First-principles data

- TiN(111) having a complete layer of O at the next N positions with H on one O in three, as against amorphous SiO2 with 4.1 OH/nm², initial uptake of bis(ethylbenzene)molybdenum with no inhibitor, under 10 Pa of precursor: transition-state theory on rev-vdW-DF2//r²SCAN+rVV10 (no better than guessing on published processes) (remark: this method missed its lab check on sticking probabilities; first steps on ideal surfaces, not a film's selectivity; one patch of a glass that a learned potential made; the limits are for a further step that takes 1 s or no time; the slab has a lower form; this approach missed its lab check on selectivity; uptake on SiO2 is rough) lower limit of log10 of the uptake rate on oxidised TiN over that on SiO2 (150 °C) -8.6, lower limit of log10 of the uptake rate on oxidised TiN over that on SiO2 (250 °C) -6.8, lower limit of log10 of the uptake rate on oxidised TiN over that on SiO2 (350 °C) -5.6, upper limit of log10 of the uptake rate on oxidised TiN over that on SiO2 (150 °C) -6.2, upper limit of log10 of the uptake rate on oxidised TiN over that on SiO2 (250 °C) -2.3, upper limit of log10 of the uptake rate on oxidised TiN over that on SiO2 (350 °C) 0.4